Within LAK on r²SCAN geometries, a Zn atom (neighbours O at 1.95, 1.99 and 2.01 Å; H at 1.63 Å; nearest metal Zn at 2.81 Å; 1.63 Å from the defect) at an O vacancy holding one H (charge -1; as H on metal; the missing O was bonded to 4 Zn; nearest metals Zn at 1.8 Å, Zn at 1.9 Å, Zn at 2.2 Å, Zn at 2.8 Å and Zn at 3.4 Å) in amorphous In-Zn oxide (In:Zn = 1:5) (remark: such values missed their lab check; a learned potential made the glass; it may ionize in a larger cell; metals trap two of the electrons, and in HSE06 such forms are almost never as stable as charge +1) is found to have a quadrupole coupling C_Q of ⁶⁷Zn of -14.4 MHz and a field-gradient asymmetry η of 0.45. A Zn atom (neighbours O at 1.92, 2.03 and 2.24 Å; H at 1.67 Å; nearest metal Zn at 2.88 Å; 1.67 Å from the defect) at an O vacancy holding one H (charge -1; as H on metal; the missing O was bonded to 2 In and 2 Zn; nearest metals In at 1.5 Å, In at 2.1 Å, Zn at 2.5 Å, Zn at 2.6 Å and Ga at 3.9 Å) in amorphous InGaZnO4 of low density (5.24 g/cm³) was studied in LAK on r²SCAN geometries (remark: such values missed their lab check; a learned potential made the glass; metals trap two of the electrons, and in HSE06 such forms are almost never as stable as charge +1), where its quadrupole coupling C_Q of ⁶⁷Zn equals 24.7 MHz and its field-gradient asymmetry η equals 0.35. Within r²SCAN, a Zn atom (bonded to 5 O; 3.98 Å from the defect) at an O vacancy holding one H (charge +1; as H on metal; the missing O was bonded to 4 Zn; nearest metals Zn at 1.8 Å, Zn at 2.0 Å, Zn at 2.5 Å, Zn at 3.0 Å and Ga at 3.0 Å) in amorphous GaZnO_x (Ga/Zn = 1/2) (remark: such values missed their lab check; a learned potential made the glass) is found to have a quadrupole coupling C_Q of ⁶⁷Zn of 27.9 MHz and a field-gradient asymmetry η of 0.42. A Zn atom (bonded to 4 O at 1.90 to 2.10 Å) in amorphous GaZnO_x (Ga/Zn = 1/5) (defect-free, quenched sample 1) was studied in r²SCAN with semicore states (remark: such values missed their lab check; a learned potential made the glass), where its quadrupole coupling C_Q of ⁶⁷Zn equals 38.6 MHz. A Zn atom (bonded to 4 O; 2.94 Å from the defect) at interstitial H (charge -1; as H on metal; nearest metals Ga at 1.7 Å, Ga at 2.0 Å, Ga at 2.5 Å, Zn at 2.9 Å and Ga at 3.1 Å) in amorphous GaZnO_x (Ga/Zn = 5/1) was studied in LAK on r²SCAN geometries (remark: such values missed their lab check; a learned potential made the glass; usually not the lowest form at this charge), where its quadrupole coupling C_Q of ⁶⁷Zn equals -23.8 MHz. A Zn atom (bonded to 3 O and 2 H; to 4 O without the defect; 1.70 Å from the defect) at an O vacancy holding two H (charge 0; as two H on metals; the missing O was bonded to 1 In and 3 Zn; nearest metals Zn at 1.9 Å, Zn at 2.1 Å, Zn at 2.2 Å, In at 2.3 Å and Zn at 3.0 Å) in amorphous InZnO_x (In/Zn = 1/3) was studied in HSE06 on r²SCAN geometries (remark: such values missed their lab check; a learned potential made the glass), where its quadrupole coupling C_Q of ⁶⁷Zn equals -18.7 MHz. A Zn atom (bonded to 3 O; to 4 O without the defect; 2.38 Å from the defect) at an O vacancy (charge +2; the missing O was bonded to 1 Ga and 2 Zn; nearest metals Zn at 2.4 Å, Ga at 2.5 Å, Zn at 2.7 Å, Zn at 3.0 Å and Zn at 3.4 Å) in amorphous 5:1:3 indium-gallium-zinc oxide was studied in r²SCAN (remark: such values missed their lab check; a learned potential made the glass; includes a lasting rearrangement of the glass), where its quadrupole coupling C_Q of ⁶⁷Zn equals 56.9 MHz and its field-gradient asymmetry η equals 0.16. A Zn atom (bonded to 5 O; 2.53 Å from the defect) at interstitial H (charge -1; as a hydroxyl; nearest metals In at 2.3 Å, In at 2.5 Å, Zn at 2.5 Å, In at 2.6 Å and In at 2.8 Å) in amorphous 4:2:3 indium-gallium-zinc oxide was studied in LAK on r²SCAN geometries (remark: such values missed their lab check; a learned potential made the glass; metals trap two of the electrons, and in HSE06 such forms are almost never as stable as charge +1), where its quadrupole coupling C_Q of ⁶⁷Zn equals -13.9 MHz.